First-principles data

formula & case & functional & remark & result \\
\hline
α-cristobalite SiO2(101) with 4.9 single silanols per nm² & C atom (in C3H9NSi; bonded to 3 H and Si) of the adsorbed product of the step O-SiMe2(NMe2)* + H → O-SiMe(NMe2)* + CH4 (earlier: SiMe2(NMe2)2 binds at O-H and loses NMe2 as HNMe2), coverage 0.61 per nm² & r²SCAN on r²SCAN+rVV10 geometries & the product may have lower forms & atoms-in-molecules (AIM) charge on C in the ground state -0.79 e; Q_Bader of C (final state, incl. core-hole charge) -1.43 e; extra electrons in the adsorbate's Bader volumes with the core hole relative to the ground state (overestimate of charge transfer) 0.09 \\
bare Ru(0001) slab & C atom (bonded to O and 2 C, and to Ru of the surface; one of 2 alike) of intact adsorbed acetylacetone (enol), coverage 0.99 per nm² & r²SCAN on r²SCAN+rVV10 geometries & - & atoms-in-molecules (AIM) charge on C in the ground state 0.36 e; Q_Bader of C (final state, incl. core-hole charge) -0.65 e; extra electrons in the adsorbate's Bader volumes with the core hole relative to the ground state (overestimate of charge transfer) 0.87; initial-state C 1s CLS range over like atoms (max − min) 0.23 eV \\
β-Si3N4 (0001) with surface densities of 6.0 nm⁻² for NH2 and 6.0 nm⁻² for NH & C atom (in C3H12HfN3; bonded to 3 H and C) of the adsorbed product of the step N-Hf(NH2)(NEtMe)2* + NH3 → N-Hf(NH2)2(NEtMe)* + HNEtMe (earlier: Hf(NEtMe)4 binds at N-H and loses NEtMe as HNEtMe, then NH3 replaces the grafted group's NEtMe with NH2, releasing HNEtMe), coverage 0.67 per nm² & r²SCAN on r²SCAN+rVV10 geometries & the product may have lower forms & atoms-in-molecules (AIM) charge on C in the ground state -0.03 e; Q_Bader of C (final state, incl. core-hole charge) -1.15 e; extra electrons in the adsorbate's Bader volumes with the core hole relative to the ground state (overestimate of charge transfer) 0.09 \\
bare Mo(110) slab & C atom (bonded to H and 2 C, and to Mo of the surface; C-C 1.44 to 1.46 Å, C-surface Mo 2.20 Å; one of 3 alike) of intact adsorbed PhSH, coverage 0.89 per nm² & r²SCAN on r²SCAN+rVV10 geometries & at best metastable, as a reacted form is lower & atoms-in-molecules (AIM) charge on C in the ground state -0.19 e; Q_Bader of C (final state, incl. core-hole charge) -1.25 e; extra electrons in the adsorbate's Bader volumes with the core hole relative to the ground state (overestimate of charge transfer) 0.86; initial-state C 1s CLS range over like atoms (max − min) 0.47 eV \\
hydroxylated α-Al2O3(0001), with 15.3 bridging OH per nm² & C atom (in C3H8HfN; bonded to 3 H and N) of the adsorbed product of the step O-H* + (O)2Hf(NEtMe)2* → (O)3Hf(NEtMe)* + HNEtMe (earlier: Hf(NEtMe)4 binds at O-H and loses NEtMe as HNEtMe, then the grafted group loses NEtMe as HNEtMe to another O-H), coverage 0.73 per nm² & r²SCAN on r²SCAN+rVV10 geometries & the product may have lower forms & atoms-in-molecules (AIM) charge on C in the ground state 0.36 e; Q_Bader of C (final state, incl. core-hole charge) -0.75 e; extra electrons in the adsorbate's Bader volumes with the core hole relative to the ground state (overestimate of charge transfer) 0.16 \\
bare RuAl(110) & C atom (bonded to 3 H and B, and to Ru of the surface; one of 2 alike) of intact adsorbed BMe3, coverage 1.00 per nm² & r²SCAN on r²SCAN+rVV10 geometries & - & atoms-in-molecules (AIM) charge on C in the ground state -0.66 e; Q_Bader of C (final state, incl. core-hole charge) -1.34 e; extra electrons in the adsorbate's Bader volumes with the core hole relative to the ground state (overestimate of charge transfer) 0.57 \\
bare, unpassivated (-111) surface of the monoclinic polymorph of HfO2 & C atom (in C4H10N; bonded to 3 H and C; one of 3 alike) of reacted SiH2(NHtBu)2 (split into C4H12NSi (on Hf and O) and C4H10N (on Hf)), coverage 0.76 per nm² & r²SCAN on r²SCAN+rVV10 geometries & other products may be lower & atoms-in-molecules (AIM) charge on C in the ground state 0.00 e; Q_Bader of C (final state, incl. core-hole charge) -1.10 e; extra electrons in the adsorbate's Bader volumes with the core hole relative to the ground state (overestimate of charge transfer) 0.17; initial-state C 1s CLS range over like atoms (max − min) 0.08 eV \\
H/Si(100)-(2×1) (1 ML, one H per dimer atom) & C atom (in C7H10Ru; bonded to 3 C and Ru) of the adsorbed product of the step Si-H* + Ru(EtCp)(dmpd) → Si-Ru(EtCp)* + Hdmpd (dmpd = 2,4-dimethylpentadienyl), coverage 0.85 per nm² & r²SCAN on r²SCAN+rVV10 geometries & the product may have lower forms & atoms-in-molecules (AIM) charge on C in the ground state -0.07 e \\